Calculated properties

Calculations on RhAl3 (space group P63/mmc) with r²SCAN yield an elastic constant C33 of 324.2 GPa, an elastic constant C44 of 58.29 GPa, a Poisson's ratio (Hill average) of 0.300, a longitudinal speed of sound in a polycrystal of 6.910 km/s, a transverse speed of sound in a polycrystal of 3.692 km/s and an elastic Debye temperature of 496.1 K.
Calculations on C2GaNb4 (space group R-3m) with GGA-PBEsol yield an elastic constant C33 of 323.8 GPa, an elastic constant C44 of 90.29 GPa, a Poisson's ratio (Hill average) of 0.285, a longitudinal speed of sound in a polycrystal of 6.584 km/s, a transverse speed of sound in a polycrystal of 3.611 km/s and an elastic Debye temperature of 496.4 K.
With GGA-PBEsol, we obtain for GeHgO6Te (space group P312) an elastic constant C33 of 135.4 GPa, an elastic constant C44 of 16.47 GPa, a Poisson's ratio (Hill average) of 0.368, a longitudinal speed of sound in a polycrystal of 4.880 km/s, a transverse speed of sound in a polycrystal of 2.232 km/s and an elastic Debye temperature of 323.3 K.
With HSE06, we obtain for H6MgSn (space group P312) an elastic constant C33 of 81.22 GPa, an elastic constant C44 of 31.08 GPa, a Poisson's ratio (Hill average) of 0.191, a longitudinal speed of sound in a polycrystal of 4.743 km/s, a transverse speed of sound in a polycrystal of 2.932 km/s and an elastic Debye temperature of 441.0 K.
With r²SCAN, we obtain for Sc4InC2Pb (space group P-6m2) an elastic constant C33 of 181.6 GPa, an elastic constant C44 of 52.70 GPa, a Poisson's ratio (Hill average) of 0.228, a longitudinal speed of sound in a polycrystal of 5.470 km/s, a transverse speed of sound in a polycrystal of 3.247 km/s and an elastic Debye temperature of 403.7 K.
Calculations on GePdTi (space group P-6m2) with HSE06 yield an elastic constant C33 of 259.5 GPa, an elastic constant C44 of 55.59 GPa, a Poisson's ratio (Hill average) of 0.323, a longitudinal speed of sound in a polycrystal of 5.546 km/s, a transverse speed of sound in a polycrystal of 2.833 km/s and an elastic Debye temperature of 381.4 K.
Calculations on CIn2N2O2 (space group P-3m1) with r²SCAN yield an elastic constant C33 of 231.7 GPa, an elastic constant C44 of 12.77 GPa, a Poisson's ratio (Hill average) of 0.431, a longitudinal speed of sound in a polycrystal of 5.551 km/s, a transverse speed of sound in a polycrystal of 1.931 km/s and an elastic Debye temperature of 281.3 K.
With r²SCAN, we obtain for MnPd2Sc4Zn (space group R-3m) an elastic constant C33 of 175.3 GPa, an elastic constant C44 of 43.80 GPa, a Poisson's ratio (Hill average) of 0.318, a longitudinal speed of sound in a polycrystal of 5.221 km/s, a transverse speed of sound in a polycrystal of 2.698 km/s and an elastic Debye temperature of 347.2 K.
With GGA-PBEsol, we obtain for CaGaOY2 (space group P4/mmm) an elastic constant C33 of 148.5 GPa, an elastic constant C44 of 54.09 GPa, a Poisson's ratio (Hill average) of 0.212, a longitudinal speed of sound in a polycrystal of 5.634 km/s, a transverse speed of sound in a polycrystal of 3.406 km/s and an elastic Debye temperature of 411.7 K.
Calculations on Ge2Os2Sc (space group I4/mmm) with r²SCAN yield an elastic constant C33 of 259.1 GPa, an elastic constant C44 of 45.80 GPa, a Poisson's ratio (Hill average) of 0.362, a longitudinal speed of sound in a polycrystal of 4.685 km/s, a transverse speed of sound in a polycrystal of 2.180 km/s and an elastic Debye temperature of 284.3 K.
Calculations on CdAlSbTe (space group R3m) with GGA-PBEsol yield an elastic constant C33 of 88.44 GPa, an elastic constant C44 of 18.24 GPa, a Poisson's ratio (Hill average) of 0.307, a longitudinal speed of sound in a polycrystal of 3.827 km/s, a transverse speed of sound in a polycrystal of 2.020 km/s and an elastic Debye temperature of 212.9 K.
With r²SCAN, we obtain for As2CoMo (space group P6_3/mmc) an elastic constant C33 of 338.5 GPa, an elastic constant C44 of 141.8 GPa, a Poisson's ratio (Hill average) of 0.263, a longitudinal speed of sound in a polycrystal of 6.157 km/s, a transverse speed of sound in a polycrystal of 3.493 km/s and an elastic Debye temperature of 470.7 K.
Calculations on BeAg2HfS4 (space group I-42m) with GGA-PBEsol yield an elastic constant C33 of 84.82 GPa, an elastic constant C44 of 8.54 GPa, a Poisson's ratio (Hill average) of 0.429, a longitudinal speed of sound in a polycrystal of 4.052 km/s, a transverse speed of sound in a polycrystal of 1.431 km/s and an elastic Debye temperature of 177.2 K.
Calculations on Sr5Pt2Sn (space group I4/mcm) with r²SCAN yield an elastic constant C33 of 48.11 GPa, an elastic constant C44 of 19.67 GPa, a Poisson's ratio (Hill average) of 0.295, a longitudinal speed of sound in a polycrystal of 3.101 km/s, a transverse speed of sound in a polycrystal of 1.672 km/s and an elastic Debye temperature of 173.8 K.
With GGA-PBEsol, we obtain for Ba2BrSb (space group R-3m) (lattice fixed to that of Ba2BiBr) an elastic constant C33 of 21.80 GPa, an elastic constant C44 of 14.50 GPa, a Poisson's ratio (Hill average) of 0.256, a longitudinal speed of sound in a polycrystal of 2.766 km/s, a transverse speed of sound in a polycrystal of 1.584 km/s and an elastic Debye temperature of 151.6 K.
With GGA-PBEsol, we obtain for MgSe2Sn (space group P-6m2) an elastic constant C33 of 112.5 GPa, an elastic constant C44 of 17.47 GPa and a Poisson's ratio (Hill average) of 0.398.
With GGA-PBEsol, we obtain for CdGeLi2S4 (space group I-42m) an elastic constant C33 of 50.99 GPa, an elastic constant C44 of 19.40 GPa, a Poisson's ratio (Hill average) of 0.328, a longitudinal speed of sound in a polycrystal of 4.558 km/s, a transverse speed of sound in a polycrystal of 2.307 km/s and an elastic Debye temperature of 279.4 K.
Calculations on Cu3NbV2 (space group P4/mmm) with HSEsol yield an elastic constant C33 of 258.1 GPa, an elastic constant C44 of 115.0 GPa, a Poisson's ratio (Hill average) of 0.355, a longitudinal speed of sound in a polycrystal of 5.637 km/s, a transverse speed of sound in a polycrystal of 2.673 km/s and an elastic Debye temperature of 382.0 K.
With GGA-PBEsol, we obtain for Ag4BiPt4 (space group I4/mmm) an elastic constant C33 of 193.0 GPa, an elastic constant C44 of 47.16 GPa, a Poisson's ratio (Hill average) of 0.394, a longitudinal speed of sound in a polycrystal of 3.648 km/s, a transverse speed of sound in a polycrystal of 1.527 km/s and an elastic Debye temperature of 200.9 K.
With r²SCAN, we obtain for B2PSb (space group P3m1) an elastic constant C33 of 362.4 GPa, an elastic constant C44 of 95.54 GPa, a Poisson's ratio (Hill average) of 0.149, a Vickers hardness (empirical estimate) of 17.71 GPa, a longitudinal speed of sound in a polycrystal of 7.629 km/s and a transverse speed of sound in a polycrystal of 4.897 km/s.
Calculations on HfHgZr4 (space group P4/mmm) (lattice fixed to that of HfZr4Zn) with GGA-PBEsol yield an elastic constant C33 of 154.6 GPa, an elastic constant C44 of 55.72 GPa, a Poisson's ratio (Hill average) of 0.365, a longitudinal speed of sound in a polycrystal of 4.146 km/s, a transverse speed of sound in a polycrystal of 1.911 km/s and an elastic Debye temperature of 233.3 K.
With GGA-PBEsol, we obtain for Cl5Cs2FTc (space group I4mm) an elastic constant C33 of 19.88 GPa, an elastic constant C44 of 7.64 GPa, a Poisson's ratio (Hill average) of 0.284, a longitudinal speed of sound in a polycrystal of 2.285 km/s, a transverse speed of sound in a polycrystal of 1.256 km/s and an elastic Debye temperature of 137.2 K.
Calculations on TiAuAg (space group I4mm) (on the lattice of ScAuAg) with GGA-PBEsol yield an elastic constant C33 of 165.0 GPa, an elastic constant C44 of 55.50 GPa and a largest spin moment on one atom of 0.378 μB.
Calculations on C3N3Ti4V2 (space group P3m1) with GGA-PBEsol yield an elastic constant C33 of 711.3 GPa, an elastic constant C44 of 59.96 GPa, a Poisson's ratio (Hill average) of 0.306, a longitudinal speed of sound in a polycrystal of 8.958 km/s, a transverse speed of sound in a polycrystal of 4.736 km/s and an elastic Debye temperature of 743.4 K.
With HSE06, we obtain for Ba2O6PbTa (space group P4/mmm) an elastic constant C33 of 192.3 GPa, an elastic constant C44 of 50.92 GPa, a Poisson's ratio (Hill average) of 0.255, a longitudinal speed of sound in a polycrystal of 5.057 km/s, a transverse speed of sound in a polycrystal of 2.899 km/s and an elastic Debye temperature of 385.4 K.
Calculations on InNb3Ru4 (space group R-3m) with r²SCAN yield an elastic constant C33 of 344.0 GPa, an elastic constant C44 of 22.64 GPa, a Poisson's ratio (Hill average) of 0.423, a longitudinal speed of sound in a polycrystal of 5.129 km/s, a transverse speed of sound in a polycrystal of 1.878 km/s and an elastic Debye temperature of 252.6 K.
With GGA-PBEsol, we obtain for InHBr2 (space group I4/mcm) an elastic constant C33 of 14.37 GPa, an elastic constant C44 of 6.71 GPa, a Poisson's ratio (Hill average) of 0.333, a longitudinal speed of sound in a polycrystal of 2.404 km/s, a transverse speed of sound in a polycrystal of 1.202 km/s and an elastic Debye temperature of 135.8 K.
Calculations on BiCa2I (space group P4/mmm) with r²SCAN yield an elastic constant C33 of 99.78 GPa, an elastic constant C44 of 15.11 GPa, a Poisson's ratio (Hill average) of 0.237, a longitudinal speed of sound in a polycrystal of 3.438 km/s, a transverse speed of sound in a polycrystal of 2.017 km/s and an elastic Debye temperature of 204.7 K.
With GGA-PBEsol, we obtain for Ir4Ni3V (space group I4/mmm) an elastic constant C33 of 396.5 GPa, an elastic constant C44 of 188.8 GPa, a Poisson's ratio (Hill average) of 0.290, a longitudinal speed of sound in a polycrystal of 5.540 km/s, a transverse speed of sound in a polycrystal of 3.012 km/s and an elastic Debye temperature of 430.4 K.
With HSE06, we obtain for Al6FeGe2 (space group P-62m) an elastic constant C33 of 154.8 GPa, an elastic constant C44 of 43.97 GPa, a Poisson's ratio (Hill average) of 0.263, a longitudinal speed of sound in a polycrystal of 6.232 km/s, a transverse speed of sound in a polycrystal of 3.533 km/s and an elastic Debye temperature of 466.3 K.
Calculations on triuranium silicide (U3Si) (space group I4/mmm) (starting from orthorhombic Fmmm) with GGA-PBEsol yield an elastic constant C33 of 278.8 GPa, an elastic constant C44 of 119.2 GPa, a Poisson's ratio (Hill average) of 0.235, a longitudinal speed of sound in a polycrystal of 4.232 km/s, a transverse speed of sound in a polycrystal of 2.491 km/s and an elastic Debye temperature of 311.5 K.
Calculations on Al2InZr (space group P4/mmm) with GGA-PBEsol yield an elastic constant C33 of 168.7 GPa, an elastic constant C44 of 54.75 GPa, a Poisson's ratio (Hill average) of 0.293, a longitudinal speed of sound in a polycrystal of 5.273 km/s, a transverse speed of sound in a polycrystal of 2.851 km/s and an elastic Debye temperature of 358.4 K.